Calculated properties

crystal & space group & method & cell volume per atom [Å^3/atom] \\
\hline
orthorhombic AlNiZr2 & #25 & r2SCAN & 18.0 \\
KNaAl2Si2 & P4mm & PBEsol & 22.8 \\